Calculated properties

Q: What does DD-r2SCAN give for C on O's site next to Y on Hf's site in HfZrO4 (Pc) (an ordered alloy, in its lowest form at each charge) (remark: the pair may not be bound; not checked against measurements)?
A: The relaxation volume of the defect with charge -2, electron chemical potential at the VBM is 13.9 Å3 and the V_rel (q = -2, EF = CBM) is 9.6 Å3.

Q: What does DD-r2SCAN give for Sr on Hf's site next to Ti on Hf's site in HfO2 (Pca21) (in its lowest form at each charge) (remark: the pair may not be bound; not checked against measurements)?
A: The relaxation volume of the defect with charge -3, electron chemical potential at the VBM is 15.3 Å3 and the V_rel (q = -3, EF = CBM) is 9.9 Å3.

Task: estimate the HSE06 result for Au on Zn's site in wurtzite ZnO (P63mc) (in its lowest form at each charge) (remark: not checked against measurements).
Answer: relaxation volume of the defect with charge +1, electron chemical potential at the VBM 12.2 Å3, V_rel (q = +1, EF = CBM) 14.8 Å3, slope of defect formation energy vs. (001) biaxial tensile strain, charge state +1, Fermi level at VBM -236 meV/%, rate of change of the formation energy with uniaxial-stress tensile strain along [100], q = +1, Fermi energy at the valence band edge, lowest value over orientations -115 meV/% and maximum strain derivative of the defect formation energy over orientations, uniaxial tension along [100], charge state +1, Fermi level at the VBM -42 meV/%

Task: estimate the HSE06 result for Na(Ga) in GaAs (gallium arsenide) (minimum-energy configuration at every charge state).
Answer: relaxation volume of the defect with charge -2, electron chemical potential at the VBM 14.6 Å3, V_rel (q = -2, EF = CBM) -22.9 Å3, slope of defect formation energy vs. (001) biaxial tensile strain, charge state -2, Fermi level at VBM -75 meV/% and dE_f/dε (uniaxial stress ∥ [110], tensile ε > 0, q = -2, EF = E_VBM) -37 meV/%

Q: What does r²SCAN give for the Hf(Al)–Si(Al) center in AlN (aluminum nitride) (minimum-energy configuration at every charge state) (remark: not checked against measurements)?
A: The relaxation volume in charge state 0 is 8.0 Å3, the formation energy sensitivity to equibiaxial tensile strain in the (001) plane for the defect with charge 0, ∂E_form/∂ε is -138 meV/%, the dE_f/dε for uniaxial stress ∥ [100] (ε > 0 in tension, q = 0, min. over orientations) is -74 meV/% and the dE_f/dε for uniaxial stress ∥ [100] (ε > 0 in tension, q = 0, max. over orientations) is -18 meV/%.

Q: What does DD-r2SCAN give for the F(O)–V(La) center in rhombohedral perovskite lanthanum aluminate (minimum-energy configuration at every charge state) (remark: rough, as the host's stress is far from linear; not checked against measurements)?
A: The relaxation volume of the defect with charge -1, electron chemical potential at the VBM is -0.1 Å3 and the V_rel (q = -1, EF = CBM) is 1.2 Å3.

Q: What does r²SCAN give for the Hf(Al)–Zn(Al) center in α-alumina (minimum-energy configuration at every charge state) (remark: not checked against measurements)?
A: The relaxation volume of the defect with charge +1, electron chemical potential at the VBM is 14.8 Å3 and the V_rel (q = +1, EF = CBM) is 22.7 Å3.

Task: estimate the HSE06 result for the Zr(Si)–V(Si) center in α-quartz silica (minimum-energy configuration at every charge state) (remark: depends on the cell's size; energies and stresses disagree on it; not checked against measurements).
Answer: relaxation volume of the defect with charge -1, electron chemical potential at the VBM 4.0 Å3 and V_rel (q = -1, EF = CBM) -12.8 Å3

Task: estimate the HSE06 result for Feᵢ in GaN (gallium nitride) (at the lowest point of the migration energy curve) (remark: a rival form or path lies close; not checked against measurements).
Answer: relaxation volume of the defect with charge +1, electron chemical potential at the VBM 15.2 Å3 and V_rel (q = +1, EF = CBM) 21.3 Å3

Q: What does r2SCAN (VASP) give for O_C at the (111) intrinsic stacking fault in C (carbon) (Fd-3m) (net charge 0 e)?
A: The relaxation volume far from the fault is 4.1 Å3.

Q: What does r²SCAN give for the Ca(Ga)–Li(Ga) center in monoclinic gallium oxide (minimum-energy configuration at every charge state) (remark: not checked against measurements)?
A: The relaxation volume in charge state 0 is 13.1 Å3.

Q: What does r²SCAN give for the Ge(Y)–V(O) center in cubic yttrium oxide (minimum-energy configuration at every charge state) (remark: not checked against measurements)?
A: The relaxation volume of the defect with charge +3, electron chemical potential at the VBM is -7.1 Å3, the V_rel (q = +3, EF = CBM) is 6.0 Å3, the lowest (most negative or least positive) strain derivative of the formation energy among defect orientations, (001) biaxial tension, charge state +3, Fermi level at the valence band maximum is 60 meV/%, the biaxial strain coefficient of the defect formation energy ((001) plane, tensile positive), highest value over all orientations, charge state +3, Fermi energy at the valence-band edge is 69 meV/%, the rate of change of the formation energy with uniaxial-stress tensile strain along [110], q = +3, Fermi energy at the valence band edge, lowest value over orientations is -15 meV/% and the maximum strain derivative of the defect formation energy over orientations, uniaxial tension along [110], charge state +3, Fermi level at the VBM is 69 meV/%.

Q: What does r²SCAN give for the P(Si)–V(Si) center in 4H-silicon carbide (minimum-energy configuration at every charge state) (remark: not checked against measurements)?
A: The relaxation volume of the defect with charge -1, electron chemical potential at the VBM is 0.5 Å3, the V_rel (q = -1, EF = CBM) is 0.2 Å3, the slope of defect formation energy vs. (001) biaxial tensile strain, charge state -1, Fermi level at VBM is 20 meV/%, the rate of change of the formation energy with uniaxial-stress tensile strain along [100], q = -1, Fermi energy at the valence band edge, lowest value over orientations is 1 meV/% and the maximum strain derivative of the defect formation energy over orientations, uniaxial tension along [100], charge state -1, Fermi level at the VBM is 21 meV/%.

Task: estimate the DD-r2SCAN result for the Ag(Zn)–Al(Zn) center in cubic zinc sulfide (minimum-energy configuration at every charge state) (remark: not checked against measurements).
Answer: relaxation volume of the defect with charge +1, electron chemical potential at the VBM 8.7 Å3, V_rel (q = +1, EF = CBM) 18.6 Å3, lowest (most negative or least positive) strain derivative of the formation energy among defect orientations, (001) biaxial tension, charge state +1, Fermi level at the valence band maximum -82 meV/%, biaxial strain coefficient of the defect formation energy ((001) plane, tensile positive), highest value over all orientations, charge state +1, Fermi energy at the valence-band edge -11 meV/%, rate of change of the formation energy with uniaxial-stress tensile strain along [110], q = +1, Fermi energy at the valence band edge, lowest value over orientations -49 meV/% and maximum strain derivative of the defect formation energy over orientations, uniaxial tension along [110], charge state +1, Fermi level at the VBM 7 meV/%

Q: What does r²SCAN give for a vacancy of Be next to a vacancy of Be in wurtzite BeO (P63mc) (in its lowest form at each charge) (remark: the spin is unsure; not checked against measurements)?
A: The relaxation volume of the defect with charge -1, electron chemical potential at the VBM is 3.8 Å3, the V_rel (q = -1, EF = CBM) is -4.2 Å3, the slope of defect formation energy vs. (001) biaxial tensile strain, charge state -1, Fermi level at VBM is -137 meV/%, the rate of change of the formation energy with uniaxial-stress tensile strain along [100], q = -1, Fermi energy at the valence band edge, lowest value over orientations is -61 meV/% and the maximum strain derivative of the defect formation energy over orientations, uniaxial tension along [100], charge state -1, Fermi level at the VBM is -47 meV/%.

Q: What does DD-r2SCAN give for the Ga(In)–N(O) center in cubic indium oxide (minimum-energy configuration at every charge state) (remark: not checked against measurements)?
A: The relaxation volume of the defect with charge -1, electron chemical potential at the VBM is -4.9 Å3, the V_rel (q = -1, EF = CBM) is -10.6 Å3, the lowest (most negative or least positive) strain derivative of the formation energy among defect orientations, (001) biaxial tension, charge state -1, Fermi level at the valence band maximum is 54 meV/%, the biaxial strain coefficient of the defect formation energy ((001) plane, tensile positive), highest value over all orientations, charge state -1, Fermi energy at the valence-band edge is 59 meV/%, the rate of change of the formation energy with uniaxial-stress tensile strain along [110], q = -1, Fermi energy at the valence band edge, lowest value over orientations is 8 meV/% and the maximum strain derivative of the defect formation energy over orientations, uniaxial tension along [110], charge state -1, Fermi level at the VBM is 30 meV/%.